orthorhombic platinum silicide [Pnma], unsupported nanowire of diameter 0.76 nm with its axis along [001], made, 18 atoms per repeat, as Pt9Si9, 300 K, current along the wire by RPBE on rescaled r²SCAN geometries (remark: not checked against measurements; partly reconstructed from the ideal cut; gapped, so only thermal carriers conduct and the value is very unsure) -> ballistic Landauer conductance 1.04 G₀, Sharvin conductance per unit area 0.173 ×10¹⁵ S/m², ballistic conductance per unit area normalised by its bulk value 0.450, electrical conductivity normalized to the bulk value for the same constant relaxation time 0.275
cubic ruthenium monosilicide [Pm-3m], unsupported nanowire of diameter 0.81 nm with its axis along [100], made, 12 atoms per repeat, as Ru6Si6, 300 K, current along the wire by RPBE on rescaled r²SCAN geometries (remark: not checked against measurements; functionals differ widely on its moments; its moments gain little, and may vanish with more k-points) -> ballistic conductance at E − EF = -0.2 eV 4.97 G₀, ballistic conductance at E − EF = -0.1 eV 6.75 G₀, ballistic conductance at E − EF = +0.1 eV 5.22 G₀, ballistic conductance at E − EF = +0.2 eV 5.11 G₀